According to AMSET (r²SCAN's bands fitted to HSE06's, with spin-orbit coupling), PtRb2Se2 [Immm, no. 71] (temperature: 300, bands: hse06, carriers: holes, doping: 19) has a best-to-worst-axis S²σ ratio at 300 K from AMSET, at the hole concentration that maximises the best-axis S²σ of 47.6.